Calculated properties

compound; space group; case; method; result
Cu₂CdSnTe₄; Pmm2, no. 25; -; GGA-PBEsol; "power reflection coefficient at 589 nm 34.58 %; optical constant n at 589 nm 3.373; extinction coefficient at 589 nm 1.224; optical constant n at 193 nm 1.301; extinction coefficient at 193 nm 2.125"
Pb₂TcO₄; I4/mmm, no. 139; -; r2SCAN+rVV10; "power reflection coefficient at 589 nm 26.75 %; optical constant n at 589 nm 2.825; extinction coefficient at 589 nm 0.893; optical constant n at 193 nm 1.974; extinction coefficient at 193 nm 1.956"
CaCu₄SbAs; Cmmm, no. 65; -; r2SCAN meta-GGA; "power reflection coefficient at 589 nm 52.28 %; optical constant n at 589 nm 3.504; extinction coefficient at 589 nm 3.014; optical constant n at 193 nm 1.542; extinction coefficient at 193 nm 1.980"
Ca₃In₂O₆; I4/mmm, no. 139; external pressure of 6 GPa; HSE06+BSE; "power reflection coefficient at 589 nm 12.26 %; optical constant n at 589 nm 2.077"
Nb₅Mo₃; P4/mmm, no. 123; -; OFR2; "power reflection coefficient at 589 nm 60.40 %; optical constant n at 589 nm 3.599; extinction coefficient at 589 nm 3.899; optical constant n at 193 nm 0.927; extinction coefficient at 193 nm 3.074"